DFT results

an O vacancy near the interface of SiO2 on the polar faces of 4H-SiC, 2.6 Å into the amorphous SiO2 from interface 1, the Si face, (0001), of 4H-SiC against SiO2; DFT (r2SCAN) (remark: one site in one model; one charge is only metastable; the carrier is trapped on other atoms nearby; the same calculation in HSE06 missed its lab check); Fermi level above the 4H-SiC VBM at which charge states +1 and 0 have equal formation energy -0.12 eV